Within r2SCAN+rVV10, an unsupported 6-cation-layer HfO2 (-111) slab cleaved from the monoclinic P21/c phase (bare, doped with 1 La for Hf and 1 interstitial H per 44 Å² cell, dopants in the second cation layer) (remark: not checked against measurements) is found to have a mean effective co-ordination number of lanthanum of 6.6, an avg. bond length (La) of 2.359 angstrom, an avg. La partial charge (Bader) of 2.14 e, a shortest interatomic distance between La and H of 3.78 angstrom and a mean Δ(bond vector) far from dopants of 0.02 angstrom.
Within PBE0-D3(BJ)/SMD//B3LYP-D4 with no outer waters, the reaction [Co(H2O)6]²⁺ + SO3²⁻ ⇌ [Co(SO3)(H2O)5] + H2O in aqueous solution (ligand, in any protonation state: sulfite) (remark: the same calculation in ωB97M-V/SMD missed its lab check; the method's mean absolute error on like measurements is 8.8 log units) is found to have a log10 of the stability constant at 25 °C of 16.1.
A Cl atom (bonded to Nb; one of 5 alike) of intact adsorbed NbCl5 on amorphous Al2O3 with 7.2 OH per nm² (coverage 0.90 per nm²) was studied in PBEsol ΔSCF on r2SCAN+rVV10 geometries (remark: not checked against measurements; one small patch, and a learned potential made the glass; the surface is metastable, as it has a lower form), where its E_B(Cl 2p3/2) − E_B(Cl 2p3/2 of gaseous NbCl5, site bonded to Nb at 2.32 Å) equals -1.46 eV.
Within DD-r2SCAN, a defect pair of aluminum substituting for gallium and an interstitial fluorine atom in ZnGaInO4 (space group #10) (with its cations ordered, in its lowest form at each charge) (remark: not checked against measurements) is found to have a lowest principal value of the elastic dipole tensor for q = -1, E_F = E_VBM (positive = expansive) of -2.0 eV, an intermediate principal component of the defect elastic dipole in charge state -1, Fermi energy at the valence-band maximum, positive for a defect that expands the host of 6.8 eV and a P_max(q = -1, E_F = E_VBM), largest eigenvalue of the elastic dipole tensor (positive = expansion) of 12.3 eV.
The reaction [C4H10O3Si]H* + HfCp(NMe2)3 → [C4H10O3Si]Hf(C5H5)(NMe2)2* + HNMe2 (HfCp(NMe2)3 = (cyclopentadienyl)tris(dimethylamido)hafnium) at a full inhibitor layer of butyltrihydroxysilane (bound by Si(nBu)(OH)3 + NH2* → SiC4H11O3* + NH3; 3.4 per nm²), less one molecule per cell, on amorphous Si3N4 with surface densities of 4.3 NH2 and 4.3 NH per nm² (1.16 nm² cell, gas at 10 Pa) was studied in transition-state theory on optB88-vdW//r2SCAN+rVV10 (remark: not checked against measurements; its edge-sharing tetrahedra may be unusually reactive; one patch of a glass that a learned potential made; the reference layer relaxed to a lower form; the slab has a lower form; with estimated vibrations), where its Arrhenius activation energy of the surface reaction starting from the adsorbed state at 250 °C equals 0.09 eV, its log10(k/s⁻¹) from the adsorbed state at 250 °C equals 10.3, its log10(k_−1/s⁻¹) for the reverse step at 250 °C equals 8.2 and its lg of the reactive collision probability at the surface at 250 °C equals 0.0.
Within GGA-PBEsol, the Si adatom on ZrSi2(001) (C49 structure, Si/Zr termination) (ideal cut) (remark: the same calculation in r2SCAN missed its lab check on pure metals' adatoms; a lower path may exist; this ideal face wouldn't be stable in equilibrium) is found to have a migration barrier across [100] of 1.92 eV and a ΔE_mig (⊥ [100], relative to lowest metastable state on path) of 1.68 eV.
Within ωB97X-D3(BJ), gaseous CF3OCH3⁻ (doublet, in loosely held pieces, anion of: methyl trifluoromethyl ether) is found to have a Hirshfeld atomic charge of O of -0.44 e, a Hirshfeld atomic charge of each F of -0.21 e, an integrated spin density on the O atom (Hirshfeld partitioning) of 0.00 and a Hirshfeld spin population per F atom of 0.00.
A Zn atom (bonded to 4 O; 3.46 Å from the defect) at an O vacancy (charge 0; the missing O was bonded to 1 Ga and 3 Zn; nearest metals Zn at 1.5 Å, Ga at 1.7 Å, Zn at 2.0 Å, Zn at 3.1 Å and Zn at 3.2 Å) in amorphous oxide of Ga and Zn in the atomic ratio 1:2 was studied in LAK on r2SCAN geometries (remark: such values missed their lab check; a learned potential made the glass), where its zinc-67 quadrupolar coupling C_Q equals 17.9 MHz.
Si (space group #227) (in tension along [210], other stresses relaxed) was studied in RPBE (remark: the same calculation in r2SCAN missed its lab check), where its theoretical tensile strength, taken at the first true-stress peak equals 19.1 GPa.
The reaction MoO2Cl2 → MoO2Cl* + Cl* at a full inhibitor layer of ethanol (bound by EtOH → C2H5O* + ½ H2; 5.7 per nm²) on bare Ru(0001) slab (1.57 nm² cell, gas at 10 Pa) was studied in transition-state theory on rev-vdW-DF2//r2SCAN+rVV10 (remark: not checked against measurements; from a constrained structure, not a true saddle; the adsorbed precursor is ionized, so this holds only at about one per cell; the inhibitors move aside, over an unknown barrier; the top may be a constrained point on the way into the layer; with estimated vibrations), where its log10(k/s⁻¹) from the adsorbed state at 400 °C equals 5.7.
The etch step (*O)2SiF2 + HF(g) + H2O(g) → (*O)SiF3 + *OH + H2O(g) (HF breaking the Si-O back bond, with H2O as the proton's relay; once the site has reacted with 1 HF) on hydroxylated α-cristobalite SiO2(101) with 4.9 single silanols per nm² (1.63 nm² cell) was studied in transition-state theory on rev-vdW-DF2//r2SCAN+rVV10 (remark: r2SCAN+rVV10 missed its lab check on barriers; the products lie above the transition state; the saddle may be that of another motion), where its log10 of the first-order rate constant in s⁻¹ for reaction of the adsorbed reactant at 25 °C equals -3.2, its log10 of the first-order rate constant in s⁻¹ for reaction of the adsorbed reactant at 250 °C equals 3.6 and its log10 of the first-order rate constant in s⁻¹ for reaction of the adsorbed reactant at 600 °C equals 7.3.
InAs (F-43m) with Se on 6.25% of the As sites (1.1×10²¹ cm⁻³) (periodic array of neutral dopants, at the undoped r2SCAN+rVV10 lattice, no spin-orbit coupling) was studied in LAK on r2SCAN geometries (remark: not checked against measurements), where its VBM shift upon doping, with host-core alignment equals -0.121 eV, its Bloch spectral weight of the VB edge equals 97 %, its Se character at the top of the valence band equals 2.7 %, its shift of the conduction band minimum on doping, referenced to the host atomic cores equals -0.146 eV, its spectral weight retained by the conduction band edge equals 99 % and its selenium character of the conduction band edge equals 2.5 %.
the SiH2(GeH3)-GeH3 + 2 HF reaction (aqueous, Si-Ge cleavage, SiGe cluster model) (3 further explicit waters, etchant at 1 mol/L, its parts already together, direct path with no adduct) was studied in ωB97M-V/SMD//B3LYP-D4 (remark: this method missed its lab check; the change with temperature is unreliable; ωB97M-V's barriers for Ge and SiGe are far above those from measured etch rates), where its Gibbs free energy barrier at 80 °C (largest rise from the reactants or any preceding minimum) equals 116.0 kJ/mol and its common logarithm of the transition-state theory (TST) rate per bond per second with 1 molar pre-associated etchant at 80 °C equals -4.3.
Within r2SCAN+rVV10, a shorted capacitor of tetragonal (P4mm) PbTiO3 (001) between Pt(001) electrodes (17 cation planes thick, ending in TiO2, fcc Pt strained to fit the film, abrupt single-domain model, with Hf in place of all the outermost cations at its top interface, polarized toward the top interface, planes counted from the interface that the polarization points away from) (remark: not checked against measurements) is found to have a layer-averaged cation Bader charge (cation layer 7) of 2.28 e, a layer-averaged cation Bader charge (cation layer 8) of 1.42 e, a layer-averaged cation Bader charge (cation layer 9) of 2.28 e, a layer-averaged cation Bader charge (cation layer 10) of 1.42 e, a layer-averaged cation Bader charge (cation layer 11) of 2.28 e and a layer-averaged cation Bader charge (cation layer 12) of 1.42 e.
the dissociation of SiHClBrI into SiHClBr and I in the gas phase was studied in CCSD(T)//ωB97X-D3(BJ) (remark: not checked against measurements), where its D_0 equals 3.07 eV.
Within PW6B95-D3(BJ)//ωB97X-D3(BJ), the gas-phase reaction HfCpCl3 + SiH(OSiH3)3 → HfHCpCl2 + SiCl(OSiH3)3 (second reactant: a molecular model of a hydride; surface modeled: silica) (remark: not checked against measurements) is found to have an enthalpy of reaction at 298 K of 90.5 kJ/mol.
Within r²SCAN, a dangling bond on Si back-bonded to one Ge, one O and one Si near the interface between SiO2 and Si0.5Ge0.5(001) strained to the Si lattice (0.7 Å into the Si0.5Ge0.5 from interface 2, total charge 0, reaction: Si• + H2O → Si-OH + H) (remark: one path at one site in one model; the released atom ends up bonded, not free; not checked against measurements) is found to have a ΔE_IS vs. DB⁰ + H2O(g) of 0.78 eV and a ΔE_TS vs. DB⁰ + H2O(g) of 0.90 eV.
CdRuY4 (space group #216) (r2SCAN structure) was studied in HSE, where its specific Sharvin conductance, (001) plane equals 0.0999 ×10¹⁵ S/m², its specific Sharvin conductance, (110) plane equals 0.102 ×10¹⁵ S/m² and its specific Sharvin conductance, (111) plane equals 0.101 ×10¹⁵ S/m².
The removal of one surface atom as SiCl3(g) on Si0.5Ge0.5(100)-(2×1), with one H on each dimer atom, after adsorbing 2.4 HCl per nm² (1.23 nm² cell) was studied in RPBE//r2SCAN+rVV10 (remark: not checked against measurements; a rebuilt layer, which a real surface needn't reach; an upper bound; one random arrangement of the alloy), where its lowest removal energy found among the sites, with any ligands supplied by the surface equals 2.19 eV.
Within rev-vdW-DF2 with spin-orbit coupling, 4L WSe2 in the AbA/CaC/AbA/BcB stacking sequence (sites lettered from the bottom, anions in capitals) (remark: not checked against measurements) is found to have an average electrostatic potential at the atoms of layer 2 relative to those of layer 1 (layers numbered from the bottom) of 59.9 mV, an average electrostatic potential at the atoms of layer 3 relative to those of layer 2 (layers numbered from the bottom) of -51.6 mV and an average electrostatic potential at the atoms of layer 4 relative to those of layer 3 (layers numbered from the bottom) of -61.5 mV.
the gas-phase dissociative electron attachment e⁻ + Se(iPr)Cl → SeCl + iPr⁻ was studied in CCSD(T)//ωB97X-D3(BJ) (remark: not checked against measurements), where its thermodynamic threshold energy at 0 K equals 2.82 eV.
Within harmonic transition-state theory on RPBE//rev-vdW-DF2, CCCCC dissociation into CCC and C2 on the Si-terminated (011) surface of PtSi (lattice axes b < a < c) (remark: the surface itself rearranges; a much lower path may exist) is found to have a common logarithm of the rate constant of the back reaction in s⁻¹ per site, at 300 °C and unit coverages of 0.4.
Within B2GP-PLYP-D3(BJ)//ωB97X-D3(BJ), the gas-phase EI fragmentation RuOBr3 + e⁻ → [RuBr3]⁺ + O + 2e⁻ (remark: not checked against measurements; a ground state's spin is unsure) is found to have a thermodynamic threshold energy at 0 K of 13.58 eV.
Within PBE0-D3(BJ)/SMD//B3LYP-D4, the aqueous cleavage of the Ge-H bond of Ge(GeH3)2F-H (a cluster model of germanium) by OH⁻ (3 further explicit waters, etchant at 1 mol/L, an alternative to the lowest path found, associative path) (remark: this method missed its lab check; ωB97M-V's barriers for Ge and SiGe are far above those from measured etch rates) is found to have a Gibbs free energy barrier at 25 °C (largest rise from the reactants or any preceding minimum) of 90.6 kJ/mol.